First-principles data

With r2SCAN+rVV10, we obtain for Ba3P4(110) grown on AlInAs2(100) [zincblende (110)] a work of separation W_sep of 0.71 J m⁻², a shortest distance across the interface of 2.36 Å and an interface dipole (ID) of -1.56 eV.
Calculations on Pt(111) on AlF3(10−10) (rhombohedral trifluoride structure) with r2SCAN+rVV10 (remark: this method failed a lab check: a work of adhesion's change between two substrates) yield a work of separation W_sep of 0.23 J m⁻², an interfacial work of adhesion (bounded above by 2γ of the metal) of 0.23 J m⁻² and a contact angle θ of 153 deg.
Calculations on RuSe2(100) grown on MgO(100) with r2SCAN+rVV10 yield a work of separation W_sep of 0.45 J m⁻², a shortest distance across the interface of 2.92 Å and an interface dipole (ID) of 0.36 eV.
With r2SCAN+rVV10, we obtain for AuSn4(001) grown on Rb2Se(111) (remark: this method failed a lab check: work of separation) a work of separation W_sep of 0.37 J m⁻².
With r2SCAN+rVV10, we obtain for IrO2(100) grown on TiO2(101) [I41/amd] (remark: this method failed a lab check: work of separation) a work of separation W_sep of 1.11 J m⁻².
With r2SCAN+rVV10, we obtain for cubic CdS(110) grown on WSe2(0001) a work of separation W_sep of 0.26 J m⁻², a shortest distance across the interface of 3.39 Å and an interface dipole (ID) of 0.26 eV.
With r2SCAN+rVV10, we obtain for PtTe2(0001) grown on MgB7(001) (remark: this method failed a lab check: work of separation) a work of separation W_sep of 1.11 J m⁻².
With r2SCAN+rVV10, we obtain for Ta(110) grown on cubic LaAlO3(110) (remark: this method failed a lab check: work of separation) a work of separation W_sep of 2.22 J m⁻².
Calculations on Sb2Te(0001) grown on CaPtF6(01-12) with r2SCAN+rVV10 (remark: this method failed a lab check: work of separation) yield a work of separation W_sep of 0.18 J m⁻².
With r2SCAN+rVV10, we obtain for orthorhombic perovskite BaTiO3(010) grown on SiGe(110) a work of separation W_sep of 1.78 J m⁻², a shortest distance across the interface of 1.70 Å and an interface dipole (ID) of -1.39 eV.
With r2SCAN+rVV10, we obtain for TaB2(0001) grown on K2Se(111) (remark: this method failed a lab check: work of separation) a work of separation W_sep of 0.57 J m⁻².
With r2SCAN+rVV10, we obtain for FeSe2(101) grown on Ge3N4(10-10) a work of separation W_sep of 0.79 J m⁻², a shortest distance across the interface of 1.79 Å and an interface dipole (ID) of -1.01 eV.